Computed values

## bilayer of α-In2Se3-type In2S3 (fourfold side down) on α-In2Se3-type In2S3 (fourfold side up) midway between AcBbA BcCaB and AcBbA CaAbC stacking, strain: +4% biaxial, stacking order: bottom → top, anions: uppercase
rev-vdW-DF2 results
remark: not checked against measurements
E − E(AcBbA BcCaB): 27.98 meV per unit cell
distance from the top atomic plane of the lower layer to the bottom atomic plane of the upper layer: 3.044 Å